GGA-PBEsol run on KVCl6 (space group F-43m) finished: formation energy per atom = -1.28 eV per atom
r²SCAN run on Sr4Ag3AuP2Sb2 (space group Imm2) finished: formation energy per atom = -0.88 eV per atom
PET-MAD-S 1.6 (machine-learned potential) run on HfZr4WN6 (space group P3m1) finished: formation energy per atom = -1.63 eV per atom
r²SCAN run on Cs2Rb3LiF6 (space group C2) finished: formation energy per atom = -2.81 eV per atom